{"formula": "NiCoZrHf", "sg": "Amm2", "case": "(110) surface, 7.6-Å-thick slab", "xc": "hybrid DFT (HSE06)", "density of states within about 0.2 eV of the Fermi energy [states/eV per atom]": 0.582}